First-principles data

At the RPBE//r2SCAN+rVV10 level, the reaction HfCl4 → HfCl3* + Cl* (dissociative adsorption) on bare α-quartz SiO2(0001), closed by siloxane bridges (1.44 nm² surface cell) (remark: not checked against measurements; may be largely strain) shows a reaction energy ΔE, separated reactants → product of 4.01 eV.